Simulation summary

Formula, Space group, Case, Functional, Result, lab value
Mg2CrNb2O8, C2/c, -, DFT (r2SCAN), K0 140 GPa, -
HgZn3Te4, Pmn21, -, Boltzmann equation in r²SCAN+rVV10, "coherence fraction κC/(κP + κC) at 300 K from r2SCAN BTE calculations 4.38 %; ratio of κL in the most conductive direction to that in the least conductive at 300 K (Boltzmann transport, r²SCAN) 1.41; r2SCAN BTE phonon thermal conductivity κph in the direction of poorest heat conduction at 300 K 2.05 W m⁻¹ K⁻¹; mean relative spectral width of the phonon modes at 300 K from Boltzmann transport theory at the r²SCAN level 1.64 %; average lattice thermal conductivity at 300 K (r2SCAN+rVV10) 2.47 W m⁻¹ K⁻¹", -
Ba5OS4, R-3m, -, hybrid DFT (HSE06), theoretical bandgap energy 3.08 eV, -
LiYSiO4, P21/c, (011) surface, DFT (r2SCAN), γ_surf 0.99 J m-2, -
CuCd2GaS4, Cm, (010) face, DFT (r2SCAN), γ_surf 0.33 J m-2, -
Zn3Se2S, Cc, -, r²SCAN's bands fitted to HSE06's (with spin-orbit coupling), HSE06+SOC band gap of the bands used 2.58 eV, -
Ta2Se3, P21/m, -, "r²SCAN, with independent particles", extinction coefficient k of the film at 365 nm 1.64; film n at 365 nm 3.07, -
alpha-NbO2, -, -, DFT (r2SCAN), shear modulus 91 GPa; Young modulus 242 GPa, "shear modulus 97.7 GPa (tetragonal, 298 K, Hill average from single-crystal constants, ultrasonic pulse)"